Simulation summary

formula & space group & system & method & remark & result \\
\hline
Ge$_2$Sb$_2$Se$_5$(010) & Cm, no. 8 & 11.2 Å thin film & DFT (LDA) & - & ionization energy 4.70 eV \\
GeBiSbTe₄ & R3m, no. 160 & free-standing 2D crystal, 1 layer & rev-vdW-DF2 & - & electron affinity 4.33 eV \\
mercury(II) telluride & - & film, in (110) orientation,, thickness of about 14 Å, with substitution of the outermost Te by Se & HSE06@PBE & - & calculated band gap 0.50 eV \\
CGeSi$_6$ & Pm, no. 6 & - & GFN1-xTB (tight binding) & - & density of states within about 0.4 eV of the Fermi level 0.127 states/eV per atom \\
Cl$_2$ILi$_3$ & I4/mmm, no. 139 & - & DFT (LDA) & - & electron effective mass 0.45 electron masses \\
Al$_2$Cu$_2$NiRh$_3$ & Fmm2, no. 42 & - & PET-OMat-S (machine-learned potential) & - & bulk modulus 177 GPa \\
W2SSe2Te & Cm & sheet, 2 layers & rev-vdW-DF2 & doubtful & electron affinity 3.55 eV \\
B2 CoHf(110) & - & 4.4 Å thin film & DFT (PBEsol) & doubtful & density of states within about 0.2 eV of the Fermi level 0.755 states/eV per atom; largest spin moment on one atom 0.000 μB \\